Formula & System & Method & Remark & Thermodynamic energy threshold E_thr at 0 K [eV] \\
\hline
the gas-phase dissociative ionization e⁻ + CuCl(NCMe) → Cu(NCMe) + Cl⁺ + 2 e⁻ & NCMe: acetonitrile & B2GP-PLYP-D3(BJ)//ωB97X-D3(BJ) & not checked against measurements & 18.02 \\